Calculated properties

compound & space group & method & remark & ΔE (vs. I4/mmm phase) [meV/atom] \\
\hline
Cu1 Mg2 Zr1 & P4/mmm & TM & doubtful: it includes the strain energy of another functional's geometry & 98.55 \\
Se1 Sn1 & P63/mmc & MACE-MPA-0 (machine-learned potential) & - & 30.76 \\
Ta3Mo4 & R3m & DFT (LDA) & doubtful: it includes the strain energy of another functional's geometry & 55.81 \\